{"formula": "Cr1 Nb4", "sg": "I4/m, #87", "xc": "r2SCAN", "electronic density of states near the Fermi level (within about 0.2 eV) [states/eV per atom]": 1.218}
{"formula": "KHgH3", "sg": "Pm-3m", "xc": "HSE12s", "K_0 [GPa]": 44}